r2SCAN+rVV10 gives a full inhibitor layer of butanethiol (bound by BuSH → C4H9S* + H*, opening a bond of the surface) on dehydrated a-SiO<sub>2</sub> (1.4 free OH nm⁻², strained and exposed Si) (1.45 nm² surface unit cell, packing density 0.7 molecules/nm²) (remark: one more molecule would fit; one patch of a glass that a learned potential made; sensitive to the site; the slab has a lower form) a slab E<sub>HOMO</sub> (vacuum level = 0) of -6.79 eV and a slab CBM position on the absolute (vacuum) energy scale of -2.00 eV.